formula & symmetry & case & method & remark & isotropic ²⁹Si hyperfine parameter A$_{iso}$ [MHz] & anisotropic ²⁹Si hyperfine constant b (A∥ = a + 2b) [MHz] \\
\hline
diamond cubic Si & Fd-3m & Mn on Si's site, charge +1, spin 1, about Td symmetry, nucleus: Si with 3 Si at 2.35 Å and 1 Mn at 2.49 Å, 2.49 Å from the atom with the most spin, mean of 4 alike & HSE06 & may be spin-contaminated; the isotropic part lacks core polarization & 55.6 & 16.0 \\